Relaxed structures from a DFT study of interstitial O near the interface of amorphous ZrO2 on amorphous Al2O3

They can include metastable forms and reference structures, such as a clean host or a free molecule. Learned potentials proposed many of the starting structures, and made any amorphous part.

A periodic cell (Al52O159Zr40, charge +1, net moment 1 μB), relaxed in r2SCAN:
251
Lattice="11 0 0 0 11 0 0 0 23.5601" pbc="T T T"
O 0.721 4.51 0.092
Zr 0.022 6.534 0.176
Zr 1.145 9.478 0.257
Zr 4.62 2.238 0.424
O 2.343 0.145 0.482
O 9.614 3.082 0.505
O 3.853 5.363 0.489
O 6.942 7.178 0.508
Zr 8.108 1.792 0.781
O 9.843 8.121 0.992
Zr 7.913 8.861 1.02
Zr 4.419 10.001 1.038
O 1.362 7.663 1.411
O 4.311 7.739 1.44
O 8.524 10.911 1.363
O 0.858 1.913 1.612
O 7.461 4.937 1.561
O 6.224 9.782 1.774
Zr 5.42 5.73 1.888
O 4.303 1.02 1.984
O 5.007 3.619 2.034
Zr 0.004 3.765 2.137
O 10.211 5.715 2.063
O 0.581 9.984 2.195
O 6.944 1.601 2.54
Zr 2.028 0.588 2.741
O 3.192 9.805 2.694
Zr 10.664 8.222 2.877
O 1.687 4.268 2.978
O 8.48 8.976 3.076
Zr 8.375 5.338 3.348
O 6.702 6.678 3.343
Zr 3.007 7.856 3.267
O 3.975 6.074 3.374
Zr 7.444 10.786 3.382
Zr 5.199 2.293 3.595
O 9.562 3.576 3.617
O 1.215 7.081 3.878
O 3.293 1.555 4.113
O 7.027 3.921 4.195
O 9.056 0.693 4.254
O 9.467 6.988 4.272
O 0.984 0.716 4.473
Zr 2.758 4.802 4.529
O 6.107 9.608 4.45
O 4.49 3.809 4.731
Zr 7.518 7.95 4.846
O 10.994 9.071 4.769
Zr 8.396 2.501 5.056
O 6.505 1.476 5.153
O 3.473 8.283 5.203
O 1.765 3.333 5.614
Zr 10.414 10.806 5.566
O 7.631 6.006 5.672
Zr 0.126 7.142 5.681
O 8.597 9.526 5.722
Zr 5.966 4.715 5.943
Zr 2.351 1.374 5.98
O 1.73 5.851 6.008
Zr 4.844 9.465 6.132
O 4.201 0.431 6.331
O 10.103 1.98 6.302
O 10.28 5.416 6.439
O 4.295 5.844 6.416
O 6.495 8.292 6.609
O 7.818 3.543 6.714
O 1.334 10.841 6.819
O 5.015 3.258 7.196
Zr 0.773 4.134 7.209
O 1.007 8.081 7.231
Zr 2.959 6.913 7.41
Zr 5.828 1.38 7.469
O 7.847 0.788 7.596
Zr 8.537 5.373 7.587
O 9.981 10.431 7.631
Zr 7.9 9.529 7.656
O 1.657 2.343 7.926
O 6.483 5.388 7.932
O 8.949 7.543 7.944
O 3.81 8.755 7.873
O 5.894 10.31 7.969
Zr 9.584 1.609 8.259
O 10.073 3.784 8.446
O 1.744 5.414 8.464
Zr 0.788 9.792 8.47
O 4.11 0.982 8.987
Zr 5.241 4.264 8.986
O 6.265 2.442 9.252
O 2.11 7.863 9.277
O 0.068 0.77 9.539
O 4.136 6.114 9.497
Zr 4.356 9.99 9.53
O 8.548 5.582 9.636
O 3.395 3.541 9.678
O 8.435 9.529 9.66
Zr 2.234 1.676 9.788
O 2.235 10.486 9.826
Zr 9.379 7.527 10.01
O 8.98 2.191 10.124
O 5.868 8.508 10.181
O 10.992 8.816 10.154
Zr 2.36 5.091 10.398
O 1.823 7.236 10.388
O 0.951 3.668 10.646
Zr 9.605 4.111 10.634
O 5.698 10.936 10.881
Zr 5.514 1.925 11.068
O 5.598 4.128 11.072
O 10.536 6.084 11.142
Zr 4.715 7.198 11.144
O 3.573 8.883 11.31
Zr 7.286 9.736 11.29
Zr 10.161 0.91 11.463
O 3.605 1.695 11.494
O 8.407 7.936 11.69
Zr 1.452 9.044 11.725
O 1.232 1.41 11.839
O 8.184 0.453 11.987
O 3.205 5.994 12.121
O 8.274 4.457 12.196
O 10.187 2.788 12.266
Al 6.563 4.765 12.339
O 6.259 6.529 12.288
Al 0.892 3.194 12.396
O 10.871 10.135 12.389
O 6.395 2.187 12.913
Al 10.758 6.287 12.892
Al 2.694 1.25 12.963
O 1.103 7.498 13.05
O 0.689 4.812 13.23
Al 7.568 7.396 13.209
O 6.911 9.134 13.242
O 2.09 10.449 13.41
Al 8.074 1.425 13.546
O 2.23 2.943 13.566
O 9.107 6.354 13.734
O 4.206 0.656 13.831
Al 2.748 6.611 13.786
O 9.782 0.807 13.889
O 6.626 4.627 14.1
O 3.567 8.21 14.112
Al 0.266 10.736 14.107
Al 8.415 4.604 14.197
Al 5.567 1.589 14.383
O 8.626 2.872 14.496
Al 3.57 10.027 14.457
O 4.374 5.879 14.604
O 6.977 0.543 14.728
Al 1.514 4.121 14.859
O 6.761 7.308 14.945
Al 6.821 9.778 14.886
O 0.854 1.235 15.064
Al 10.203 2.167 15.112
Al 4.906 7.546 15.175
Al 5.375 4.638 15.319
O 1.953 5.864 15.251
O 10.789 9.677 15.427
O 10.814 3.872 15.502
O 5.154 9.518 15.469
O 5.169 2.839 15.577
O 8.198 9.211 15.837
O 8.421 5.242 15.995
O 3.027 10.807 15.966
Al 8.189 7.336 16.105
Al 2.165 1.356 16.238
O 2.361 3.211 16.181
O 9.962 7.114 16.403
O 9.646 1.246 16.519
Al 10.227 5.221 16.635
Al 9.306 10.444 16.558
Al 0.038 8.481 16.708
O 4.289 7.348 16.83
Al 2.256 6.281 16.996
O 5.824 4.915 17.062
Al 4.313 10.316 17.19
Al 5.476 2.412 17.339
O 1.615 7.95 17.342
O 5.275 0.736 17.48
O 7.219 2.871 17.541
Al 7.611 4.684 17.515
O 0.699 5.546 17.559
Al 8.494 1.686 17.745
O 7.336 7.164 17.675
O 7.987 0.011 17.782
O 10.314 9.707 17.836
O 2.439 1.555 17.942
Al 2.498 3.401 17.97
Al 5.587 7.619 17.982
O 9.557 4.385 18.116
O 3.157 5.191 18.082
O 5.504 9.34 18.193
O 2.952 10.086 18.407
O 4.36 3.165 18.573
Al 4.861 4.978 18.627
Al 2.109 8.673 18.885
Al 6.851 10.26 18.86
O 1.125 3.567 19.132
Al 0.113 5.074 19.234
O 9.126 2.055 19.316
O 7.589 5.134 19.261
O 5.283 6.583 19.341
Al 8.012 6.979 19.432
Al 10.656 10.384 19.435
Al 2.637 0.523 19.452
O 9.742 6.855 19.647
O 7.661 8.871 19.645
O 0.813 0.642 19.741
Al 8.783 3.837 19.768
O 0.659 8.996 19.854
O 1.091 6.232 20.24
O 3.021 7.92 20.167
O 6.661 0.433 20.251
Al 0.933 2.322 20.373
O 5.302 4.421 20.423
O 2.691 2.015 20.475
Al 3.926 3.219 20.581
Al 10.988 7.565 20.621
O 9.405 10.775 20.58
Al 8.232 1.27 20.692
O 10.221 4.232 20.733
O 3.702 10.655 20.765
O 7.787 3.022 21.017
Al 2.675 6.316 21.019
Al 5.752 6.064 21.11
O 7.268 6.989 21.141
Al 7.222 8.725 21.341
Al 3.953 8.908 21.338
Al 5.246 0.299 21.434
O 2.949 4.544 21.351
O 5.016 2.22 21.591
O 5.64 9.383 21.645
Al 6.34 3.448 21.815
O 4.373 6.947 21.883
O 0.408 2.408 22.083
O 0.085 8.089 22.324
Al 9.465 10.622 22.336
O 8.413 1.016 22.47
Al 10.321 3.854 22.537
O 6.404 5.06 22.52
O 8.329 9.289 22.584
O 2.021 6.405 22.746
O 9.389 5.502 22.919
O 3.153 8.89 23.029
O 0.032 10.954 23.024
Al 2.496 4.551 23.124
O 5.109 0.343 23.224
Al 1.265 1.53 23.441
O 2.75 2.778 23.429
O 6.548 2.717 23.487
Al 7.725 5.691 23.492
Al 3.528 7.087 23.511

A periodic cell (Al52O159Zr40, charge +1, net moment 1 μB), relaxed in r2SCAN:
251
Lattice="11 0 0 0 11 0 0 0 23.5601" pbc="T T T"
O 0.716 4.514 0.101
Zr 0.018 6.537 0.178
Zr 1.124 9.479 0.28
Zr 4.606 2.248 0.43
O 2.317 0.15 0.485
O 9.605 3.085 0.503
O 3.85 5.358 0.477
O 6.962 7.174 0.515
Zr 8.093 1.809 0.792
O 9.864 8.148 0.996
Zr 7.92 8.851 1.015
Zr 4.403 10.004 1.015
O 1.362 7.652 1.429
O 4.311 7.731 1.421
O 8.495 10.922 1.378
O 0.846 1.925 1.624
O 7.443 4.919 1.566
O 6.212 9.763 1.753
Zr 5.388 5.727 1.903
O 4.295 1.026 1.989
O 4.982 3.629 2.04
O 10.188 5.733 2.071
Zr 10.988 3.778 2.158
O 0.558 9.968 2.23
O 6.927 1.627 2.572
O 3.16 9.809 2.633
Zr 1.995 0.585 2.751
Zr 10.64 8.199 2.907
O 1.639 4.302 3.028
O 8.471 8.962 3.091
Zr 2.962 7.851 3.207
O 6.691 6.676 3.342
Zr 7.391 10.774 3.334
Zr 8.334 5.326 3.351
O 3.939 6.073 3.365
Zr 5.139 2.315 3.611
O 9.513 3.557 3.611
O 1.197 7.055 3.91
O 3.234 1.57 4.112
O 6.979 3.946 4.224
O 8.949 0.659 4.323
O 9.447 6.951 4.311
O 0.928 0.715 4.484
O 6.102 9.637 4.467
Zr 2.697 4.877 4.592
O 4.422 3.837 4.745
O 10.967 9.049 4.819
Zr 7.464 7.942 4.876
Zr 8.323 2.503 5.074
O 3.45 8.363 5.079
O 6.392 1.546 5.205
O 1.705 3.36 5.618
Zr 10.356 10.803 5.577
O 7.519 6.018 5.746
Zr 0.058 7.117 5.71
O 8.586 9.429 5.806
Zr 2.287 1.393 5.988
Zr 5.886 4.689 5.999
O 1.659 5.867 6.119
Zr 4.761 9.438 6.114
O 4.12 0.399 6.293
O 10.032 2.017 6.309
O 4.22 5.87 6.411
O 10.161 5.416 6.469
O 6.398 8.29 6.6
O 7.715 3.527 6.744
O 1.246 10.87 6.842
O 4.86 3.234 7.233
Zr 0.676 4.13 7.217
O 1.354 8.213 7.336
Zr 5.733 1.368 7.426
O 7.742 0.805 7.586
Zr 8.413 5.355 7.647
O 9.872 10.541 7.625
Zr 3.006 6.804 7.653
O 10.919 7.936 7.67
Zr 7.808 9.499 7.691
O 1.613 2.37 7.926
O 3.788 8.673 7.933
O 6.364 5.301 8.037
O 5.818 10.31 7.961
O 8.602 7.51 8.052
Zr 9.458 1.624 8.261
O 9.986 3.753 8.454
O 1.573 5.445 8.513
Zr 0.632 9.928 8.525
O 3.969 0.959 8.885
Zr 5.076 4.159 9.066
O 6.16 2.384 9.264
O 0.02 0.772 9.537
O 4.039 6.119 9.459
Zr 4.317 9.996 9.51
O 8.6 5.569 9.692
O 8.555 9.575 9.677
Zr 2.264 1.763 9.782
O 3.194 3.685 9.815
O 2.196 10.411 9.869
Zr 9.421 7.499 9.97
O 2.001 7.504 10.126
O 5.937 8.478 10.127
O 8.932 2.177 10.171
O 0.103 8.712 10.199
Zr 2.05 5.349 10.487
O 0.82 3.705 10.645
Zr 9.628 4.058 10.65
O 5.748 10.91 10.78
O 5.617 4.083 11.102
O 10.706 6.067 11.094
Zr 4.757 7.176 11.087
Zr 5.677 1.869 11.165
O 3.71 8.9 11.338
Zr 7.32 9.702 11.256
Zr 10.176 0.879 11.492
O 3.74 1.661 11.453
Zr 1.586 9.013 11.649
O 8.464 7.895 11.652
O 1.317 1.446 11.77
O 8.168 0.452 12
O 3.222 6.085 12.1
O 8.31 4.439 12.224
O 10.219 2.735 12.322
O 6.294 6.519 12.261
O 10.958 10.149 12.34
Al 0.927 3.178 12.379
Al 6.591 4.756 12.351
Al 2.778 1.255 12.911
Al 10.811 6.301 12.872
O 6.477 2.212 13.003
O 1.145 7.503 13.045
O 0.767 4.82 13.183
Al 7.617 7.377 13.185
O 6.986 9.123 13.217
O 2.16 10.481 13.387
O 2.275 2.929 13.547
Al 8.12 1.402 13.585
O 9.161 6.346 13.71
O 4.288 0.658 13.805
Al 2.767 6.644 13.782
O 9.812 0.76 13.899
O 6.663 4.641 14.114
O 3.588 8.229 14.129
Al 0.333 10.715 14.084
Al 8.454 4.585 14.198
Al 5.623 1.576 14.437
Al 3.621 10.044 14.444
O 8.669 2.854 14.526
O 4.408 5.884 14.593
O 7.025 0.514 14.759
Al 1.563 4.125 14.835
O 6.802 7.325 14.929
Al 6.872 9.743 14.875
O 0.888 1.232 15.052
Al 10.254 2.156 15.106
O 1.986 5.869 15.243
Al 4.935 7.55 15.168
Al 5.401 4.641 15.322
O 10.848 9.673 15.416
O 10.855 3.884 15.466
O 5.2 9.515 15.459
O 5.201 2.837 15.603
O 8.25 9.205 15.838
O 8.455 5.245 15.988
O 3.091 10.841 15.95
Al 8.226 7.337 16.102
Al 2.199 1.37 16.221
O 2.394 3.221 16.169
O 9.998 7.111 16.394
O 9.699 1.253 16.529
Al 10.262 5.221 16.62
Al 9.346 10.452 16.551
Al 0.071 8.48 16.698
O 4.316 7.343 16.822
Al 2.287 6.284 16.988
O 5.853 4.92 17.065
Al 4.342 10.326 17.191
O 1.642 7.948 17.342
Al 5.51 2.415 17.363
O 5.322 0.734 17.512
O 7.253 2.877 17.549
Al 7.642 4.694 17.513
O 0.731 5.541 17.55
Al 8.536 1.696 17.745
O 7.361 7.166 17.668
O 8.025 0.021 17.78
O 10.347 9.706 17.829
O 2.46 1.564 17.93
Al 2.514 3.409 17.962
Al 5.611 7.621 17.974
O 9.583 4.394 18.111
O 3.182 5.194 18.08
O 5.521 9.34 18.186
O 2.965 10.095 18.392
O 4.38 3.168 18.577
Al 4.885 4.984 18.627
Al 6.86 10.285 18.841
Al 2.123 8.682 18.881
O 1.14 3.569 19.128
Al 0.132 5.077 19.225
O 9.147 2.067 19.326
O 7.611 5.143 19.26
O 5.304 6.59 19.336
Al 2.646 0.531 19.441
Al 8.025 6.994 19.431
Al 10.666 10.387 19.433
O 9.752 6.875 19.646
O 7.664 8.889 19.637
O 0.822 0.649 19.729
Al 8.798 3.848 19.772
O 0.677 9.006 19.859
O 1.103 6.24 20.228
O 3.035 7.925 20.161
O 6.672 0.442 20.251
Al 0.94 2.326 20.37
O 5.31 4.432 20.422
O 2.699 2.02 20.47
Al 3.933 3.225 20.573
Al 0.001 7.573 20.62
O 9.418 10.786 20.584
Al 8.241 1.281 20.696
O 10.236 4.246 20.735
O 3.71 10.662 20.754
O 7.799 3.034 21.023
Al 2.683 6.32 21.011
Al 5.765 6.074 21.107
O 7.274 7.005 21.135
O 2.952 4.546 21.347
Al 7.223 8.742 21.331
Al 3.953 8.919 21.334
Al 5.25 0.312 21.429
O 5.023 2.228 21.584
O 5.64 9.393 21.654
Al 6.344 3.455 21.813
O 4.378 6.95 21.876
O 0.404 2.407 22.081
O 0.087 8.089 22.328
Al 9.458 10.631 22.338
O 8.405 1.023 22.479
Al 10.32 3.857 22.539
O 6.413 5.068 22.514
O 8.328 9.294 22.585
O 2.018 6.406 22.739
O 9.388 5.504 22.927
O 3.142 8.893 23.023
O 0.013 10.956 23.049
Al 2.488 4.552 23.116
O 5.092 0.359 23.219
Al 1.251 1.538 23.449
O 2.738 2.78 23.428
O 6.537 2.726 23.492
Al 7.724 5.68 23.505
Al 3.53 7.084 23.494

A periodic cell (Al52O159Zr40), relaxed in r2SCAN:
251
Lattice="11 0 0 0 11 0 0 0 23.5601" pbc="T T T"
O 0.693 4.502 0.126
Al 3.303 7.118 0.063
Zr 0.014 6.548 0.159
Zr 4.612 2.243 0.421
Zr 1.1 9.46 0.356
O 9.592 3.088 0.511
O 3.733 5.393 0.541
O 7.046 7.219 0.525
O 2.299 0.144 0.553
Zr 8.112 1.774 0.81
O 10.05 8.271 1.019
Zr 8.002 8.895 1.048
Zr 4.456 9.978 1.032
O 1.625 7.548 1.296
O 4.362 7.756 1.416
O 8.575 10.914 1.393
O 7.433 4.96 1.605
O 0.829 1.93 1.653
O 6.287 9.799 1.753
Zr 5.362 5.773 1.875
O 4.331 1.044 1.985
O 4.988 3.645 2.009
Zr 10.981 3.796 2.146
O 10.21 5.852 2.104
O 0.712 9.824 2.349
O 6.948 1.594 2.57
O 3.288 9.842 2.688
Zr 2.053 0.583 2.76
O 1.623 4.307 3.02
Zr 10.596 8.08 3.015
O 8.492 8.922 3.106
Zr 2.963 7.894 3.226
Zr 8.284 5.336 3.423
O 3.935 6.11 3.362
O 6.649 6.691 3.382
Zr 7.401 10.757 3.438
Zr 5.177 2.34 3.583
O 9.502 3.594 3.592
O 1.214 7.052 3.938
O 3.273 1.584 4.102
O 9.061 0.703 4.175
O 6.94 3.892 4.21
O 9.417 6.958 4.397
O 6.052 9.554 4.438
O 0.969 0.724 4.469
Zr 2.689 4.904 4.565
O 4.411 3.857 4.715
Zr 7.47 7.931 4.906
O 10.928 9.005 4.904
Zr 8.345 2.462 5.002
O 6.484 1.403 5.117
O 3.418 8.386 5.115
Zr 10.386 10.836 5.535
O 1.744 3.369 5.62
O 7.552 5.926 5.681
O 8.461 9.643 5.68
Zr 0.157 7.167 5.902
Zr 2.319 1.394 5.985
Zr 5.835 4.735 5.987
O 1.727 5.862 6.139
Zr 4.757 9.448 6.116
O 4.149 0.422 6.272
O 10.01 1.946 6.26
O 10.235 5.361 6.42
O 4.254 5.936 6.429
O 6.431 8.303 6.629
O 7.718 3.43 6.713
O 1.273 10.87 6.808
O 4.865 3.251 7.2
Zr 0.761 4.15 7.235
Zr 5.754 1.406 7.443
O 1.31 8.115 7.351
Zr 8.479 5.165 7.544
O 7.772 0.813 7.644
Zr 7.782 9.66 7.623
O 9.907 10.487 7.582
Zr 2.984 6.884 7.691
O 8.602 7.51 7.753
O 10.074 7.696 7.813
O 1.593 2.35 7.914
O 5.82 10.356 7.924
O 6.44 5.269 7.988
O 3.84 8.719 7.966
Zr 9.547 1.599 8.255
O 10.022 3.715 8.398
Zr 0.681 9.79 8.447
O 1.596 5.468 8.544
O 3.974 0.993 8.858
Zr 5.1 4.2 9.05
O 6.17 2.404 9.24
O 4.138 6.061 9.446
O 0.016 0.74 9.526
Zr 4.313 10.044 9.529
O 8.673 5.591 9.552
O 8.466 9.452 9.587
Zr 2.255 1.741 9.766
O 3.218 3.64 9.796
O 2.186 10.393 9.785
Zr 9.456 7.494 9.975
O 8.941 2.192 10.125
O 0.097 8.715 10.128
O 5.827 8.506 10.162
O 2.338 7.421 10.317
Zr 2.151 5.348 10.507
Zr 9.625 4.068 10.633
O 0.811 3.753 10.651
O 5.831 10.972 10.671
O 5.622 4.055 11.086
O 10.642 6.106 11.126
Zr 4.512 7.297 11.1
Zr 5.655 1.899 11.151
Zr 7.288 9.667 11.223
O 3.728 1.589 11.444
Zr 10.188 0.851 11.464
O 3.715 9.152 11.467
O 8.45 7.888 11.645
Zr 1.592 8.975 11.595
O 1.306 1.448 11.748
O 8.2 0.401 11.969
O 8.268 4.482 12.158
O 3.28 5.916 12.216
O 6.192 6.58 12.231
O 10.191 2.724 12.283
Al 6.543 4.847 12.301
O 10.953 10.127 12.322
Al 0.896 3.181 12.368
Al 2.756 1.232 12.909
Al 10.796 6.302 12.894
O 6.476 2.15 12.984
O 1.166 7.47 13.043
O 0.697 4.793 13.219
Al 7.555 7.38 13.158
O 6.958 9.132 13.203
O 2.127 10.484 13.404
O 2.238 2.907 13.542
Al 8.121 1.373 13.551
O 9.124 6.342 13.712
O 4.263 0.656 13.832
Al 2.773 6.6 13.814
O 9.812 0.75 13.892
O 6.639 4.648 14.064
O 3.58 8.203 14.14
Al 0.324 10.693 14.072
Al 8.426 4.583 14.154
Al 5.624 1.552 14.438
Al 3.593 10.027 14.432
O 8.662 2.852 14.48
O 4.397 5.884 14.677
O 7.035 0.496 14.757
Al 1.538 4.089 14.842
O 6.784 7.327 14.928
Al 6.861 9.728 14.868
O 0.864 1.21 15.081
Al 10.233 2.135 15.105
Al 4.924 7.551 15.198
Al 5.416 4.638 15.319
O 1.965 5.832 15.256
O 10.826 9.649 15.407
O 10.844 3.843 15.5
O 5.191 9.51 15.463
O 5.217 2.845 15.58
O 8.235 9.188 15.841
O 8.434 5.222 15.981
O 3.057 10.791 15.955
Al 8.21 7.318 16.098
Al 2.192 1.335 16.23
O 2.396 3.191 16.173
O 9.985 7.088 16.398
O 9.652 1.234 16.521
Al 9.334 10.431 16.544
Al 10.246 5.193 16.617
Al 0.061 8.461 16.692
O 4.317 7.373 16.861
Al 2.264 6.251 16.996
O 5.852 4.901 17.075
Al 4.347 10.305 17.173
Al 5.495 2.422 17.342
O 1.629 7.92 17.34
O 5.279 0.749 17.432
O 7.242 2.855 17.545
Al 7.64 4.664 17.511
O 0.717 5.505 17.548
O 7.354 7.163 17.681
Al 8.508 1.664 17.755
O 10.345 9.697 17.822
O 8.02 10.984 17.809
O 2.462 1.542 17.941
Al 2.516 3.386 17.966
Al 5.611 7.631 18.009
O 9.573 4.371 18.113
O 3.184 5.177 18.083
O 5.541 9.357 18.206
O 2.976 10.07 18.394
O 4.389 3.163 18.598
Al 4.893 4.984 18.643
Al 2.134 8.656 18.875
Al 6.899 10.232 18.897
O 1.143 3.541 19.14
Al 0.13 5.047 19.221
O 9.119 2.057 19.332
O 7.599 5.114 19.255
Al 2.662 0.501 19.447
O 5.302 6.589 19.369
Al 10.676 10.371 19.427
Al 8.002 6.95 19.456
O 0.835 0.627 19.744
O 9.733 6.844 19.657
O 7.662 8.837 19.697
Al 8.793 3.836 19.779
O 0.678 8.982 19.841
O 1.114 6.23 20.175
O 3.04 7.91 20.163
O 6.676 0.42 20.269
Al 0.966 2.3 20.388
O 2.72 1.993 20.479
O 5.322 4.432 20.456
Al 3.95 3.207 20.576
Al 0.002 7.548 20.599
O 9.426 10.777 20.574
Al 8.238 1.274 20.714
O 10.231 4.242 20.741
O 3.721 10.628 20.762
Al 2.68 6.302 21.005
O 7.81 3.038 21.057
Al 5.703 6.076 21.181
O 7.254 6.947 21.178
O 2.959 4.52 21.346
Al 5.249 0.282 21.439
Al 7.223 8.684 21.396
Al 3.943 8.875 21.379
O 5.038 2.217 21.592
O 5.641 9.357 21.694
Al 6.349 3.457 21.845
O 4.309 6.946 21.942
O 0.407 2.401 22.092
O 0.054 8.066 22.302
Al 9.486 10.615 22.327
O 8.421 0.998 22.485
Al 10.309 3.847 22.544
O 6.352 5.062 22.603
O 8.367 9.275 22.592
O 1.938 6.351 22.666
O 9.381 5.497 22.944
O 3.092 8.912 23.041
Al 2.464 4.538 23.115
O 0.026 10.952 23.067
O 5.082 0.346 23.22
O 2.729 2.767 23.436
Al 1.238 1.524 23.48
O 6.555 2.697 23.504
Al 7.719 5.685 23.533
